Calculated properties

HSE06 at r2SCAN's lattice gives substitutional Si on the Al site paired with a N interstitial in 2H-AlN (charge state +1, Cs symmetry) a d(N–N) at the defect of 1.345 Å and an average distance between the defect Si atom and 4 neighboring N atoms of 1.736 Å.

r2SCAN predicts that substitutional Si on the Ga site paired with a N interstitial in hexagonal GaN (charge state +1, Cs symmetry) has a d(N–N) at the defect of 1.353 Å, a minimum Si-N bond distance at the defect site of 1.687 Å and a total spin moment m$_{spin}$ of 1 μ_B.